DFT results

As2CuGa3Te2 (P-4m2), (001) facet | r²SCAN+rVV10 (remark: may be polar) | surface energy σ: 1.14 J m-2
Au2InMg7 (I4/mmm), (102) facet | r2SCAN | surface energy σ: 0.85 J m-2
double perovskite Ca2O6ScTa, (11-3) facet | PBEsol | surface energy σ: 1.33 J m-2
BaFSbZn (P4/nmm), (102) facet | r²SCAN+rVV10 | surface energy σ: 0.54 J m-2